Task: estimate the HSE06+D3 result for C₆FI₂N₃O₆ (C2, no. 5).
Answer: shortest F–X distance (X in the first shell) 1.315 Å and longest F bond length in the first coordination shell 1.315 Å

Q: What does r2SCAN meta-GGA give for Cs₂HfF₄Br₂ (C2/m, no. 12) (remark: doubtful: two programs disagree under PBEsol)?
A: The shortest F–X distance (X in the first shell) is 1.973 Å and the longest F bond length in the first coordination shell is 1.973 Å.